PET-OMat-S (machine-learned potential) predicts that In7Ag (P-6m2) (remark: doubtful: the cell and its end members may not have kept one structure) has an enthalpy of mixing ΔH_mix with respect to pure P63/mmc silver and P63/mmc indium of 23.38 meV atom⁻¹.
vdW-DF2 gives InAg (Pmma) (remark: doubtful: it includes the strain energy of another functional's geometry) an enthalpy of mixing ΔH_mix with respect to pure P63/mmc silver and P63/mmc indium of 78.06 meV atom⁻¹.